Computed values

## the aqueous cleavage of the Si-Si bond of SiH2-Si on an edge of a ten-atom cage cut from silicon and capped with H, as on a (100) face (a cluster model of silicon) by OH⁻, 3 further explicit waters, etchant at 1 mol/L, an alternative to the lowest path found, direct path with no adduct
ωB97M-V/C-PCM//B3LYP-D4 results
remark: this method missed its lab check
Gibbs energy barrier at 25 °C (largest rise from the reactants or any minimum reached first): 62.6 kJ/mol

## the aqueous oxidation of the Si-Si bond of Si(OH)3-SiH3 (a cluster model of silicon) by H2O2, 1 further explicit water, etchant at 1 mol/L, an alternative to the lowest path found, one-step oxidation
DLPNO-CCSD(T)/CBS//B3LYP-D4 plus ωB97M-V/SMD solvation results
remark: this method missed its lab check
Gibbs energy barrier at 25 °C (largest rise from the reactants or any minimum reached first): 117.9 kJ/mol

## Si-N cleavage reaction in the SiN_x wet etch by aqueous H2SO4 (model cluster Si(OH)3-NH2), extra explicit H2O: 3, etchant: 1 mol/L, preassociated, mechanism: associative
ωB97M-V/SMD//B3LYP-D4 results
remark: this method missed its lab check; ωB97M-V's Si-N barriers are far below those from measured etch rates
Gibbs energy barrier at 25 °C (largest rise from the reactants or any minimum reached first): 26.8 kJ/mol
log10 of the Eyring rate per bond in s⁻¹ (25 °C, 1 mol/L of preassociated etchant): 8.1

## Ge(SiH3)(OH)2-SiH3 + HO2⁻ reaction in aqueous solution (Ge–Si bond oxidation, SiGe cluster model), additional explicit waters: none, etchant: 1 mol/L, oxidation mechanism: stepwise
LC-ωPBE-D3(BJ)/SMD//B3LYP-D4 results
remark: this method missed its lab check; with so few waters the separated reactants lie too high, so the etchant seems too reactive; ωB97M-V's barriers for Ge and SiGe are far above those from measured etch rates
Gibbs energy barrier at 25 °C (largest rise from the reactants or any minimum reached first): 52.9 kJ/mol
log10 of the Eyring rate per bond in s⁻¹ (25 °C, 1 mol/L of etchant): 3.5